DFT results

an interstitial O at the 180° domain wall on (100) in polar orthorhombic (Pca21) HfO2, with the tetragonal pattern reversed and the polar layers in register, charge -2, defect at (0, 0, 0.5) of the non-polar parent's cell, one defect per 51 Å² of wall, wall moving with oxygen crossing the cation plane
functional: LDA on r2SCAN+rVV10 geometries
remark: not checked against measurements
domain-wall motion barrier without the defect, for the same wall area: 0.124 eV

(Y_Hf, V_O) defect pair at the 180° domain wall parallel to (100) in the polar orthorhombic Pca2₁ phase of HfO2, tetragonal component reversed, polar layers kept in register, charge +1, sites (0, 0, 0) and (-0.25, -0.25, -0.25) in fractional coordinates of the non-polar parent cell, O site coordination 3, 51 Å² of wall for each defect, switching path with O crossing the cation plane
functional: PBEsol on r2SCAN+rVV10 geometries
remark: not checked against measurements
domain-wall motion barrier without the defect, for the same wall area: 0.103 eV